formula, space group, method, remark, result
MgTaRhIr, I-4m2, r²SCAN, -, absorption cross section per unit volume of a small sphere in water from 400 to 700 nm 11 μm²/μm³; absorption cross section per unit volume of a small sphere in water from 700 to 1350 nm 4.6 μm²/μm³
PrAuBi2, "P4/nmm, tetragonal", r²SCAN+rVV10, -, compression modulus 69 GPa
Rb2CuCl2F2, "I4/mmm, tetragonal", r²SCAN+U, -, calculated minimum direct energy gap 1.78 eV
Dy3Si3O10F, "P2_1/c, monoclinic", r²SCAN, 4f levels left out, energy above the ground-state hull 0.0 meV atom⁻¹; ρ 5.94 g/cm³
Y4PtAuSe2, P2/m, r²SCAN+rVV10, -, C46 19.4 GPa
AgNiAuO4, "Imma, orthorhombic", r²SCAN+U, -, K/μ 5.18; longitudinal acoustic velocity 4.58 km/s; transverse sound velocity 1.80 km/s; vm 2.03 km/s; Debye temperature TD 262 K; κ_min 0.85 W/m·K
NiRhSn4, "I4/mcm, tetragonal", r²SCAN, -, "optical dielectric constant (real part, 633 nm) 0.97; imaginary part of the dielectric function at 633 nm 22"
ErCo2Ge2, "I4/mmm, tetragonal", r²SCAN, -, C11 212 GPa; C12 64.5 GPa; C13 95.6 GPa; C33 221 GPa; C44 79.6 GPa; C66 79.1 GPa
Fr2NaBiI6, Fm-3m, HSE, -, calculated bandgap energy 3.00 eV
C2H8BiGeNS4, "P2_1, monoclinic", HSE, -, calculated bandgap energy 2.84 eV
Pd3Au2Sn8, "Cmmm, orthorhombic", r²SCAN, -, Im ε_inter at ħω = 3 eV 13; Im ε_inter at ħω = 5 eV 5.2
NaClF2, "R-3m, rhombohedral", r²SCAN, -, energy above the ground-state hull 9 meV atom⁻¹; atomisation energy per atom 2.77 eV/atom; ρ 2.39 g/cm³
TiRh5Ga2, "I4/mmm, tetragonal", r²SCAN, -, compression modulus 230 GPa
scandium aluminate, "P2_1/m, monoclinic", r²SCAN shifted to the HSE06 gap, -, refractive index extrapolated to infinite wavelength 1.77; high-frequency dielectric constant ε∞ 3.13; refractive index at 589 nm 1.79; zero-frequency electronic birefringence Δn(0) 0.069; optical birefringence at 589 nm 0.073; Abbe no. 51
HfTiZn6, "P-6m2, hexagonal", r²SCAN, -, resistivity–mean free path product along the worst axis 14.7 ×10⁻¹⁶ Ω m²
SrCo2O4, "Pmmn, orthorhombic", r²SCAN+U, -, C11 304 GPa; C12 69.3 GPa; C13 103 GPa; C22 295 GPa; C23 76.2 GPa; C33 312 GPa